Within PBEsol+D3(BJ), InLaOSe2(100) surface (space group P4/nmm) (film thickness 8.2 Å) is found to have a surface energy of 0.91 J/m².
CNO2Sc4(100) surface (space group I4/mmm) (film thickness 4.5 Å) was studied in MS1 (remark: doubtful: it includes the strain energy of another functional's geometry), where its surface energy equals 1.20 J/m².
scheelite-type EuMoO4(001) surface (film thickness 5.8 Å) was studied in PBEsol, where its surface energy equals 0.52 J/m².
Within PET-OMat-S (machine-learned potential), the (010) surface of Sc3SiTe2 (space group C2/m) (18.0 Å film) is found to have a surface energy of 1.26 J/m².
MgNi3(10-10) surface (space group P63/mmc) (film thickness 8.9 Å) was studied in PBEsol+SOC (remark: doubtful: it includes the strain energy of another functional's geometry), where its surface energy equals 1.60 J/m².
AlCaPt(010) surface (space group Pbcm) (film thickness 3.8 Å) was studied in PBEsol, where its surface energy equals 1.40 J/m².
Ca2SrZn2(100) surface (space group I4/mmm) (film thickness 7.4 Å) was studied in r²SCAN+SOC (remark: doubtful: it includes the strain energy of another functional's geometry), where its surface energy equals 0.50 J/m².
Within r²SCAN+rVV10, the (100) surface of Ti4Nb4Zn (space group I4/mmm) (18.7 Å film) is found to have a surface energy of 2.42 J/m².
GeNiPd5Si2(010) surface (space group Amm2) (film thickness 22.5 Å) was studied in PBEsol, where its surface energy equals 1.69 J/m².
Within r2SCAN, MoO5V(010) surface (space group Cm) (film thickness 9.3 Å) is found to have a surface energy of 0.84 J/m².
NbTa2W5(100) surface (space group I4/mmm) (film thickness 11.3 Å) was studied in r2SCAN, where its surface energy equals 3.20 J/m².
Ag3Y4Zn(110) surface (space group P4/mmm) (film thickness 10.1 Å) was studied in r2SCAN, where its surface energy equals 1.11 J/m².